Simulation summary

crystal  space group  method  result
olivine-type lithium cobalt arsenate  -  derived from the RPA on the spins' coupling (on r²SCAN+U's orbitals)  EFM − E_AFM for the lowest antiparallel configuration (RPA) 10 meV per magnetic atom
Co3MnSe4  Cm  r²SCAN+rVV10  largest atomic magnetic moment 4.13 Bohr magnetons; magnetization 0.00 T